Calculated properties

Compound  Space group  System  Theory  Result
Fe3Pb2  R-3m  -  LDA  average DOS within approximately ±0.2 eV of the Fermi level 0.627 states/eV per atom; spin polarization near the Fermi level -16.16 %; maximum local spin moment 2.289 Bohr magnetons
Ni₆SiGe₂  P6̄, hexagonal  -  PBEsol  average DOS within approximately ±0.2 eV of the Fermi level 0.417 states/eV per atom
MnFe₇  P2/m, monoclinic  (001) plane strained biaxially by +1%  LDA  average DOS within approximately ±0.2 eV of the Fermi level 1.101 states/eV per atom; spin polarization near the Fermi level 42.66 %; maximum local spin moment 2.215 Bohr magnetons
Hf₂NbMo₂C₅  I4/mmm, tetragonal  cell parameters taken from Ta₂NbMo₂C₅  r2SCAN  average DOS within approximately ±0.2 eV of the Fermi level 0.358 states/eV per atom
AcN  P63mc  -0.75% biaxial strain in the (0001) plane  PBEsol  average DOS within approximately ±0.2 eV of the Fermi level 0.077 states/eV per atom
SrAu₅  P6/mmm, hexagonal  +1.5% [0001] uniaxial strain  PW91  average DOS within approximately ±0.2 eV of the Fermi level 0.322 states/eV per atom
BAlAs₂  P3̄m1, trigonal  -  r²SCAN+D3(BJ)  average DOS within approximately ±0.2 eV of the Fermi level 0.332 states/eV per atom; ⟨vF⟩ 9.358 10⁵ m/s
Ti₂CuAl  P4/mmm, tetragonal  +3.6% [001]/[110] shear strain  PBEsol  average DOS within approximately ±0.2 eV of the Fermi level 0.984 states/eV per atom; strain energy per atom 6.249 meV per atom; shear component of the stress tensor 3.712 GPa
Cr₂FeRuN  P4/mmm, tetragonal  under 1.5 GPa  r2SCAN  average DOS within approximately ±0.2 eV of the Fermi level 1.121 states/eV per atom
ReMoSe₄  P6̄m2, hexagonal  -  rSCAN  average DOS within approximately ±0.2 eV of the Fermi level 0.548 states/eV per atom
Ti₄V₂CN  P3̄m1, trigonal  cell parameters taken from Ti₄Al₂CN  PBE  average DOS within approximately ±0.2 eV of the Fermi level 1.211 states/eV per atom
ordered ZnS₀.₈Te₀.₂  R3̄m, rhombohedral  -  LDA  average DOS within approximately ±0.2 eV of the Fermi level 0.158 states/eV per atom